Computed values

gaseous Rh(C4H6), name: (butadiene)rhodium by binary-encounter-Bethe (BEB) theory on Hartree-Fock orbitals with an ωB97M-V threshold (remark: not checked against measurements; Hartree-Fock's electronic state may differ from DFT's) → total ionisation cross section σ_ion for 8 eV electrons 0.301 Å², total ionisation cross section σ_ion for 10 eV electrons 0.915 Å², total ionisation cross section σ_ion for 12 eV electrons 1.90 Å², total ionisation cross section σ_ion for 15 eV electrons 3.76 Å², total ionisation cross section σ_ion for 20 eV electrons 7.02 Å², total ionisation cross section σ_ion for 30 eV electrons 11.6 Å²
gaseous Co(C2H4)2, name: bis(ethylene)cobalt by binary-encounter-Bethe (BEB) theory on Hartree-Fock orbitals with an ωB97M-V threshold (remark: not checked against measurements; its ionization threshold is unsure; Hartree-Fock's electronic state may differ from DFT's; spin-contaminated) → total ionisation cross section σ_ion for 8 eV electrons 0.668 Å², total ionisation cross section σ_ion for 10 eV electrons 1.36 Å², total ionisation cross section σ_ion for 12 eV electrons 2.10 Å², total ionisation cross section σ_ion for 15 eV electrons 3.43 Å², total ionisation cross section σ_ion for 20 eV electrons 6.08 Å², total ionisation cross section σ_ion for 30 eV electrons 10.1 Å²
gaseous In(iPr)2, name: diisopropylindium by binary-encounter-Bethe (BEB) theory on Hartree-Fock orbitals with an ωB97M-V threshold (remark: not checked against measurements) → total ionisation cross section σ_ion for 8 eV electrons 0.380 Å², total ionisation cross section σ_ion for 10 eV electrons 1.13 Å², total ionisation cross section σ_ion for 12 eV electrons 1.91 Å², total ionisation cross section σ_ion for 15 eV electrons 3.79 Å², total ionisation cross section σ_ion for 20 eV electrons 8.29 Å², total ionisation cross section σ_ion for 30 eV electrons 14.7 Å²
gaseous WCp(CO), name: carbonyl(cyclopentadienyl)tungsten by binary-encounter-Bethe (BEB) theory on Hartree-Fock orbitals with an ωB97M-V threshold (remark: not checked against measurements; Hartree-Fock's electronic state may differ from DFT's; a ground state's spin is unsure) → total ionisation cross section σ_ion for 8 eV electrons 0.279 Å², total ionisation cross section σ_ion for 10 eV electrons 0.945 Å², total ionisation cross section σ_ion for 12 eV electrons 2.20 Å², total ionisation cross section σ_ion for 15 eV electrons 4.01 Å², total ionisation cross section σ_ion for 20 eV electrons 7.54 Å², total ionisation cross section σ_ion for 30 eV electrons 12.9 Å²
gaseous InMeBr, name: bromo(methyl)indium by binary-encounter-Bethe (BEB) theory on Hartree-Fock orbitals with an ωB97M-V threshold (remark: not checked against measurements) → total ionisation cross section σ_ion for 8 eV electrons 0.0241 Å², total ionisation cross section σ_ion for 10 eV electrons 0.333 Å², total ionisation cross section σ_ion for 12 eV electrons 1.16 Å², total ionisation cross section σ_ion for 15 eV electrons 2.84 Å², total ionisation cross section σ_ion for 20 eV electrons 5.54 Å², total ionisation cross section σ_ion for 30 eV electrons 8.67 Å²
gaseous GaMe(SH), name: methyl(sulfanyl)gallium by binary-encounter-Bethe (BEB) theory on Hartree-Fock orbitals with an ωB97M-V threshold (remark: not checked against measurements) → total ionisation cross section σ_ion for 8 eV electrons 0.0553 Å², total ionisation cross section σ_ion for 10 eV electrons 0.374 Å², total ionisation cross section σ_ion for 12 eV electrons 1.12 Å², total ionisation cross section σ_ion for 15 eV electrons 2.40 Å², total ionisation cross section σ_ion for 20 eV electrons 4.89 Å², total ionisation cross section σ_ion for 30 eV electrons 7.89 Å²
gaseous Ru(PhEt), name: (ethylbenzene)ruthenium by binary-encounter-Bethe (BEB) theory on Hartree-Fock orbitals with an ωB97M-V threshold (remark: not checked against measurements; Hartree-Fock's electronic state may differ from DFT's) → total ionisation cross section σ_ion for 8 eV electrons 0.637 Å², total ionisation cross section σ_ion for 10 eV electrons 1.79 Å², total ionisation cross section σ_ion for 12 eV electrons 3.28 Å², total ionisation cross section σ_ion for 15 eV electrons 5.95 Å², total ionisation cross section σ_ion for 20 eV electrons 11.0 Å², total ionisation cross section σ_ion for 30 eV electrons 18.3 Å²
gaseous Ir(NMe2)3, name: tris(dimethylamido)iridium by binary-encounter-Bethe (BEB) theory on Hartree-Fock orbitals with an ωB97M-V threshold (remark: not checked against measurements; Hartree-Fock's electronic state may differ from DFT's) → total ionisation cross section σ_ion for 8 eV electrons 0.323 Å², total ionisation cross section σ_ion for 10 eV electrons 1.06 Å², total ionisation cross section σ_ion for 12 eV electrons 2.59 Å², total ionisation cross section σ_ion for 15 eV electrons 5.15 Å², total ionisation cross section σ_ion for 20 eV electrons 11.3 Å², total ionisation cross section σ_ion for 30 eV electrons 20.5 Å²
gaseous Hf(O)H, name: hydridooxohafnium by binary-encounter-Bethe (BEB) theory on Hartree-Fock orbitals with an ωB97M-V threshold (remark: not checked against measurements; Hartree-Fock's electronic state may differ from DFT's) → total ionisation cross section σ_ion for 8 eV electrons 0.113 Å², total ionisation cross section σ_ion for 10 eV electrons 0.527 Å², total ionisation cross section σ_ion for 12 eV electrons 0.916 Å², total ionisation cross section σ_ion for 15 eV electrons 2.06 Å², total ionisation cross section σ_ion for 20 eV electrons 3.68 Å², total ionisation cross section σ_ion for 30 eV electrons 5.45 Å²
gaseous WH, name: tungsten monohydride by binary-encounter-Bethe (BEB) theory on Hartree-Fock orbitals with an ωB97M-V threshold (remark: not checked against measurements; its ionization threshold is unsure; Hartree-Fock's electronic state may differ from DFT's) → total ionisation cross section σ_ion for 8 eV electrons 0.0104 Å², total ionisation cross section σ_ion for 10 eV electrons 0.519 Å², total ionisation cross section σ_ion for 12 eV electrons 1.46 Å², total ionisation cross section σ_ion for 15 eV electrons 2.90 Å², total ionisation cross section σ_ion for 20 eV electrons 4.62 Å², total ionisation cross section σ_ion for 30 eV electrons 6.32 Å²
gaseous Co(EtCp), name: (ethylcyclopentadienyl)cobalt by binary-encounter-Bethe (BEB) theory on Hartree-Fock orbitals with an ωB97M-V threshold (remark: not checked against measurements; Hartree-Fock's electronic state may differ from DFT's) → total ionisation cross section σ_ion for 8 eV electrons 0.463 Å², total ionisation cross section σ_ion for 10 eV electrons 1.28 Å², total ionisation cross section σ_ion for 12 eV electrons 2.32 Å², total ionisation cross section σ_ion for 15 eV electrons 3.87 Å², total ionisation cross section σ_ion for 20 eV electrons 7.27 Å², total ionisation cross section σ_ion for 30 eV electrons 12.5 Å²
gaseous GeH2Et, name: ethyldihydridogermanium by binary-encounter-Bethe (BEB) theory on Hartree-Fock orbitals with an ωB97M-V threshold (remark: not checked against measurements) → total ionisation cross section σ_ion for 8 eV electrons 0.0105 Å², total ionisation cross section σ_ion for 10 eV electrons 0.366 Å², total ionisation cross section σ_ion for 12 eV electrons 0.763 Å², total ionisation cross section σ_ion for 15 eV electrons 1.91 Å², total ionisation cross section σ_ion for 20 eV electrons 4.23 Å², total ionisation cross section σ_ion for 30 eV electrons 7.46 Å²
gaseous Si(nPr), name: propylsilicon by binary-encounter-Bethe (BEB) theory on Hartree-Fock orbitals with an ωB97M-V threshold (remark: not checked against measurements) → total ionisation cross section σ_ion for 8 eV electrons 0.362 Å², total ionisation cross section σ_ion for 10 eV electrons 0.990 Å², total ionisation cross section σ_ion for 12 eV electrons 1.79 Å², total ionisation cross section σ_ion for 15 eV electrons 3.10 Å², total ionisation cross section σ_ion for 20 eV electrons 5.81 Å², total ionisation cross section σ_ion for 30 eV electrons 9.45 Å²
gaseous Mo(CO)5(OH2), name: aquapentacarbonylmolybdenum by binary-encounter-Bethe (BEB) theory on Hartree-Fock orbitals with an ωB97M-V threshold (remark: not checked against measurements; its ionization threshold is unsure; Hartree-Fock's electronic state may differ from DFT's) → total ionisation cross section σ_ion for 8 eV electrons 0.156 Å², total ionisation cross section σ_ion for 10 eV electrons 1.22 Å², total ionisation cross section σ_ion for 12 eV electrons 2.28 Å², total ionisation cross section σ_ion for 15 eV electrons 3.57 Å², total ionisation cross section σ_ion for 20 eV electrons 6.47 Å², total ionisation cross section σ_ion for 30 eV electrons 12.7 Å²
gaseous ZnH(NMe2), name: (dimethylamido)hydridozinc by binary-encounter-Bethe (BEB) theory on Hartree-Fock orbitals with an ωB97M-V threshold (remark: not checked against measurements) → total ionisation cross section σ_ion for 8 eV electrons 0.0503 Å², total ionisation cross section σ_ion for 10 eV electrons 0.457 Å², total ionisation cross section σ_ion for 12 eV electrons 0.885 Å², total ionisation cross section σ_ion for 15 eV electrons 1.94 Å², total ionisation cross section σ_ion for 20 eV electrons 4.20 Å², total ionisation cross section σ_ion for 30 eV electrons 7.57 Å²
gaseous BI2, name: boron diiodide by binary-encounter-Bethe (BEB) theory on Hartree-Fock orbitals with an ωB97M-V threshold (remark: not checked against measurements) → total ionisation cross section σ_ion for 8 eV electrons 0.0330 Å², total ionisation cross section σ_ion for 10 eV electrons 0.358 Å², total ionisation cross section σ_ion for 12 eV electrons 1.38 Å², total ionisation cross section σ_ion for 15 eV electrons 3.70 Å², total ionisation cross section σ_ion for 20 eV electrons 6.89 Å², total ionisation cross section σ_ion for 30 eV electrons 10.3 Å²
gaseous BH(OiPr), name: hydrido(isopropoxo)boron by binary-encounter-Bethe (BEB) theory on Hartree-Fock orbitals with an ωB97M-V threshold (remark: not checked against measurements) → total ionisation cross section σ_ion for 8 eV electrons 0.0577 Å², total ionisation cross section σ_ion for 10 eV electrons 0.344 Å², total ionisation cross section σ_ion for 12 eV electrons 0.596 Å², total ionisation cross section σ_ion for 15 eV electrons 1.23 Å², total ionisation cross section σ_ion for 20 eV electrons 3.50 Å², total ionisation cross section σ_ion for 30 eV electrons 7.21 Å²
gaseous TiO(OH), name: hydroxooxotitanium by binary-encounter-Bethe (BEB) theory on Hartree-Fock orbitals with an ωB97M-V threshold (remark: not checked against measurements; its ionization threshold is unsure; Hartree-Fock's electronic state may differ from DFT's) → total ionisation cross section σ_ion for 8 eV electrons 0.00466 Å², total ionisation cross section σ_ion for 10 eV electrons 0.135 Å², total ionisation cross section σ_ion for 12 eV electrons 0.327 Å², total ionisation cross section σ_ion for 15 eV electrons 1.21 Å², total ionisation cross section σ_ion for 20 eV electrons 2.70 Å², total ionisation cross section σ_ion for 30 eV electrons 4.72 Å²
gaseous SnMe3(NMe2), name: (dimethylamido)trimethyltin by binary-encounter-Bethe (BEB) theory on Hartree-Fock orbitals with an ωB97M-V threshold (remark: not checked against measurements) → total ionisation cross section σ_ion for 8 eV electrons 0.0805 Å², total ionisation cross section σ_ion for 10 eV electrons 0.525 Å², total ionisation cross section σ_ion for 12 eV electrons 1.25 Å², total ionisation cross section σ_ion for 15 eV electrons 2.91 Å², total ionisation cross section σ_ion for 20 eV electrons 7.67 Å², total ionisation cross section σ_ion for 30 eV electrons 14.4 Å²
gaseous InMe(vinyl), name: methyl(vinyl)indium by binary-encounter-Bethe (BEB) theory on Hartree-Fock orbitals with an ωB97M-V threshold (remark: not checked against measurements) → total ionisation cross section σ_ion for 8 eV electrons 0.212 Å², total ionisation cross section σ_ion for 10 eV electrons 0.656 Å², total ionisation cross section σ_ion for 12 eV electrons 1.51 Å², total ionisation cross section σ_ion for 15 eV electrons 2.90 Å², total ionisation cross section σ_ion for 20 eV electrons 5.53 Å², total ionisation cross section σ_ion for 30 eV electrons 9.03 Å²
gaseous Ir(cod), name: (1,5-cyclooctadiene)iridium by binary-encounter-Bethe (BEB) theory on Hartree-Fock orbitals with an ωB97M-V threshold (remark: not checked against measurements; Hartree-Fock's electronic state may differ from DFT's) → total ionisation cross section σ_ion for 8 eV electrons 0.434 Å², total ionisation cross section σ_ion for 10 eV electrons 1.14 Å², total ionisation cross section σ_ion for 12 eV electrons 2.64 Å², total ionisation cross section σ_ion for 15 eV electrons 5.65 Å², total ionisation cross section σ_ion for 20 eV electrons 11.2 Å², total ionisation cross section σ_ion for 30 eV electrons 19.2 Å²
gaseous Mo(NtBu)2(NH2), name: amidobis(tert-butylimido)molybdenum by binary-encounter-Bethe (BEB) theory on Hartree-Fock orbitals with an ωB97M-V threshold (remark: not checked against measurements; Hartree-Fock's electronic state may differ from DFT's) → total ionisation cross section σ_ion for 8 eV electrons 0.113 Å², total ionisation cross section σ_ion for 10 eV electrons 0.457 Å², total ionisation cross section σ_ion for 12 eV electrons 1.32 Å², total ionisation cross section σ_ion for 15 eV electrons 3.82 Å², total ionisation cross section σ_ion for 20 eV electrons 10.6 Å², total ionisation cross section σ_ion for 30 eV electrons 20.7 Å²
gaseous LuBr, name: lutetium monobromide by binary-encounter-Bethe (BEB) theory on Hartree-Fock orbitals with an ωB97M-V threshold (remark: not checked against measurements; Hartree-Fock's electronic state may differ from DFT's) → total ionisation cross section σ_ion for 8 eV electrons 0.310 Å², total ionisation cross section σ_ion for 10 eV electrons 1.12 Å², total ionisation cross section σ_ion for 12 eV electrons 2.00 Å², total ionisation cross section σ_ion for 15 eV electrons 3.79 Å², total ionisation cross section σ_ion for 20 eV electrons 5.93 Å², total ionisation cross section σ_ion for 30 eV electrons 8.03 Å²
gaseous Te(SiMe3)2, name: bis(trimethylsilyl)tellurium by binary-encounter-Bethe (BEB) theory on Hartree-Fock orbitals with an ωB97M-V threshold (remark: not checked against measurements) → total ionisation cross section σ_ion for 8 eV electrons 0.142 Å², total ionisation cross section σ_ion for 10 eV electrons 1.09 Å², total ionisation cross section σ_ion for 12 eV electrons 2.58 Å², total ionisation cross section σ_ion for 15 eV electrons 5.61 Å², total ionisation cross section σ_ion for 20 eV electrons 12.5 Å², total ionisation cross section σ_ion for 30 eV electrons 21.8 Å²
gaseous Si(SiMe3)Cl2, name: dichloro(trimethylsilyl)silicon by binary-encounter-Bethe (BEB) theory on Hartree-Fock orbitals with an ωB97M-V threshold (remark: not checked against measurements) → total ionisation cross section σ_ion for 8 eV electrons 0.0823 Å², total ionisation cross section σ_ion for 10 eV electrons 0.443 Å², total ionisation cross section σ_ion for 12 eV electrons 0.878 Å², total ionisation cross section σ_ion for 15 eV electrons 2.81 Å², total ionisation cross section σ_ion for 20 eV electrons 7.86 Å², total ionisation cross section σ_ion for 30 eV electrons 14.8 Å²
gaseous GeH, name: germylidyne radical by binary-encounter-Bethe (BEB) theory on Hartree-Fock orbitals with an ωB97M-V threshold (remark: not checked against measurements) → total ionisation cross section σ_ion for 8 eV electrons 0.0720 Å², total ionisation cross section σ_ion for 10 eV electrons 0.541 Å², total ionisation cross section σ_ion for 12 eV electrons 1.31 Å², total ionisation cross section σ_ion for 15 eV electrons 2.29 Å², total ionisation cross section σ_ion for 20 eV electrons 3.45 Å², total ionisation cross section σ_ion for 30 eV electrons 4.67 Å²
gaseous Rh(acac)(chd), name: (acetylacetonato)(1,3-cyclohexadiene)rhodium by binary-encounter-Bethe (BEB) theory on Hartree-Fock orbitals with an ωB97M-V threshold (remark: not checked against measurements; Hartree-Fock's electronic state may differ from DFT's) → total ionisation cross section σ_ion for 8 eV electrons 0.168 Å², total ionisation cross section σ_ion for 10 eV electrons 0.782 Å², total ionisation cross section σ_ion for 12 eV electrons 2.11 Å², total ionisation cross section σ_ion for 15 eV electrons 4.91 Å², total ionisation cross section σ_ion for 20 eV electrons 11.5 Å², total ionisation cross section σ_ion for 30 eV electrons 21.8 Å²
gaseous InH(NH2), name: amidohydridoindium by binary-encounter-Bethe (BEB) theory on Hartree-Fock orbitals with an ωB97M-V threshold (remark: not checked against measurements) → total ionisation cross section σ_ion for 8 eV electrons 0.0427 Å², total ionisation cross section σ_ion for 10 eV electrons 0.383 Å², total ionisation cross section σ_ion for 12 eV electrons 0.929 Å², total ionisation cross section σ_ion for 15 eV electrons 1.89 Å², total ionisation cross section σ_ion for 20 eV electrons 3.42 Å², total ionisation cross section σ_ion for 30 eV electrons 5.31 Å²
gaseous ZrClBr2, name: dibromochlorozirconium by binary-encounter-Bethe (BEB) theory on Hartree-Fock orbitals with an ωB97M-V threshold (remark: not checked against measurements; Hartree-Fock's electronic state may differ from DFT's) → total ionisation cross section σ_ion for 8 eV electrons 0.00227 Å², total ionisation cross section σ_ion for 10 eV electrons 0.232 Å², total ionisation cross section σ_ion for 12 eV electrons 0.486 Å², total ionisation cross section σ_ion for 15 eV electrons 2.74 Å², total ionisation cross section σ_ion for 20 eV electrons 6.72 Å², total ionisation cross section σ_ion for 30 eV electrons 11.2 Å²
gaseous CoMe, name: methylcobalt by binary-encounter-Bethe (BEB) theory on Hartree-Fock orbitals with an ωB97M-V threshold (remark: not checked against measurements; Hartree-Fock's electronic state may differ from DFT's) → total ionisation cross section σ_ion for 8 eV electrons 0.0715 Å², total ionisation cross section σ_ion for 10 eV electrons 0.486 Å², total ionisation cross section σ_ion for 12 eV electrons 0.993 Å², total ionisation cross section σ_ion for 15 eV electrons 1.78 Å², total ionisation cross section σ_ion for 20 eV electrons 3.11 Å², total ionisation cross section σ_ion for 30 eV electrons 4.85 Å²
gaseous TiCp(OMe)2, name: (cyclopentadienyl)dimethoxotitanium by binary-encounter-Bethe (BEB) theory on Hartree-Fock orbitals with an ωB97M-V threshold (remark: not checked against measurements; Hartree-Fock's electronic state may differ from DFT's) → total ionisation cross section σ_ion for 8 eV electrons 0.435 Å², total ionisation cross section σ_ion for 10 eV electrons 1.16 Å², total ionisation cross section σ_ion for 12 eV electrons 2.15 Å², total ionisation cross section σ_ion for 15 eV electrons 4.14 Å², total ionisation cross section σ_ion for 20 eV electrons 8.57 Å², total ionisation cross section σ_ion for 30 eV electrons 15.5 Å²
gaseous Co(allyl)(CO), name: (allyl)(carbonyl)cobalt by binary-encounter-Bethe (BEB) theory on Hartree-Fock orbitals with an ωB97M-V threshold (remark: not checked against measurements; its ionization threshold is unsure; Hartree-Fock's electronic state may differ from DFT's) → total ionisation cross section σ_ion for 8 eV electrons 0.115 Å², total ionisation cross section σ_ion for 10 eV electrons 0.625 Å², total ionisation cross section σ_ion for 12 eV electrons 1.19 Å², total ionisation cross section σ_ion for 15 eV electrons 2.06 Å², total ionisation cross section σ_ion for 20 eV electrons 4.23 Å², total ionisation cross section σ_ion for 30 eV electrons 7.88 Å²